Computed values

With PBEsol ΔSCF on r2SCAN+rVV10 geometries, we obtain for a Ga atom (bonded to 3 C, and to O of the surface) of intact adsorbed GaMe3 on bare amorphous InGaZnO4 (coverage 0.86 per nm²) (remark: its lab check passed, but had no case like this; one small patch, and a learned potential made the glass; at best metastable, as a reacted form is lower) a core-level Ga 2p3/2 binding-energy shift (relative to the substrate's own line) of -0.68 eV.
With PBEsol ΔSCF on r2SCAN+rVV10 geometries, we obtain for a surface Ga atom (bonded to 3 N, and to O of the adsorbate; level with the adsorbate-free surface's top heavy atom; Ga-N 1.85 to 1.96 Å, Ga-adsorbate O 1.90 Å) beside reacted acetylacetone (enol) (split into C5H7O2 (on Ga) and H (on N)) on clean GaN(101̄0) (coverage 1.01 per nm²) (remark: its lab check passed, but had no case like this; other products may be lower) a core-level Ga 2p3/2 binding-energy shift (relative to the substrate's own line) of 0.14 eV.
Calculations on a surface Ga atom (bonded to 3 As, and to S of the adsorbate; 0.4 Å below the adsorbate-free surface's top heavy atom) beside intact adsorbed EtSH on clean GaAs(110) (coverage 0.74 per nm²) with HSE06 ΔSCF on r2SCAN+rVV10 geometries (remark: its lab check passed, but had no case like this) yield a core-level Ga 2p3/2 binding-energy shift (relative to the substrate's own line) of 0.10 eV.
With PBEsol ΔSCF on r2SCAN+rVV10 geometries, we obtain for a surface Ga atom (bonded to 4 O; 3.4 Å below the surface's top heavy atom; one of 4 alike) of hydroxyl-covered β-Ga₂O₃(010) slab with 5.8 terminal and 5.8 bridging OH per nm² of surface (remark: its lab check passed, but had no case like this) a core-level Ga 2p3/2 binding-energy shift (relative to the substrate's own line) of 0.23 eV.
With r2SCAN ΔSCF on r2SCAN+rVV10 geometries, we obtain for a Ga atom (in C2H6GaO3; bonded to 2 C, and to 2 O of the surface) of the adsorbed product of the step O-GaMe2* + O3 → O-GaMe(CH2-OOOH)* (earlier: GaMe3 binds at O-H and loses Me as CH4) on (101) surface of α-cristobalite SiO₂ with a single-silanol density of 4.9 nm⁻² (coverage 0.61 per nm²) (remark: not checked against measurements; the product may have lower forms) a core-level Ga 2p3/2 binding-energy shift (relative to Ga bonded to 3 C in gaseous GaMe3) of 0.18 eV, an initial-state part of the Ga 2p3/2 shift (relative to Ga bonded to 3 C in gaseous GaMe3) of 0.75 eV and a final-state (screening) part of the Ga 2p3/2 shift (relative to Ga bonded to 3 C in gaseous GaMe3) of -0.57 eV.